Q: What does rev-vdW-DF2 give for GaBN2 (space group P-6m2, #187)?
A: The average volume per atom is 12.4 Å^3/atom.

Task: estimate the r2SCAN result for PbCdSn2Te4 (space group Imma).
Answer: formation energy from the elements -0.35 eV per atom

Task: estimate the PBEsol result for Be2BO3H (space group R-3c) (+3% biaxial strain in the (0001) plane, other dimensions held).
Answer: reciprocal of the direction-averaged inverse hole effective mass 1.518 mₑ, strain energy 21.48 meV per atom and average in-plane normal stress (+ tensile, − compressive) 11.65 GPa

Q: What does HSE06 give for ilmenite-type ZnGeO3 (space group R-3, #148) (+0.75% shear strain between [0001] and [1-100])?
A: The theoretical Eg is 4.41 eV.

Task: estimate the r2SCAN result for Li5HCl4 (space group I4/mmm).
Answer: theoretical Eg 5.31 eV

Q: What does PET-OMat-S (machine-learned potential) give for cadmium indium vanadium arsenide (Cd2InVAs4) (space group I-4, #82) (+1.5% biaxial strain in the (001) plane, other dimensions held)?
A: The strain energy is 4.096 meV per atom and the average in-plane normal stress (+ tensile, − compressive) is 1.523 GPa.

Task: estimate the HSE06 result for CsRbCdFeH6 (space group P3m1).
Answer: ρ 3.933 g/cm3, nearest-neighbor distance averaged over all atoms 1.944 Å, cell length a 6.198 Å, c-axis lattice parameter 4.984 Å and mean bond length between the Cd site and its 6 nearest neighbours 2.129 Å

Task: estimate the HSE06 result for CdSn2O2Cl2 (space group C2/m, #12).
Answer: theoretical Eg^dir 3.091 eV

Task: estimate the DD-RSH-CAM result for Ti2P2O9 (space group P21/c, #14).
Answer: theoretical Eg^dir 7.437 eV

Q: What does WC give for magnesium tin nitride (MgSn3N4) (space group Pm-3m, #221)?
A: The density of electronic states g(E) within roughly 0.2 eV on either side of the Fermi level is 0.203 states/eV per atom.

Task: estimate the vdW-DF3-opt2 result for rubidium calcium magnesium antimonide (Rb2CaMgSb2) (space group P-4m2, #115).
Answer: average volume per atom 36.2 Å^3/atom

Task: estimate the optB86b-vdW result for BeHgPbSe4 (space group Ama2).
Answer: density of electronic states g(E) within roughly 0.4 eV on either side of the Fermi level 0.384 states/eV per atom

Task: estimate the PBEsol result for La3Y2LuO9 (space group P3m1).
Answer: formation energy from the elements -3.53 eV per atom

Task: estimate the PBEsol result for alpha-Np.
Answer: Debye temperature (elastic) 301.8 K
As measured, Np (Pnma) has a Debye temperature of 163 K (298 K, calorimetric).

Q: What does SevenNet-0 (machine-learned potential) give for Ca4Ni4Al intermetallic (space group C2/m, #12)?
A: The average volume per atom is 20.7 Å^3/atom.

Task: estimate the r2SCAN result for rubidium tantalum sulfide (Rb3TaS4) (space group I-43m, #217).
Answer: formation energy from the elements -1.46 eV per atom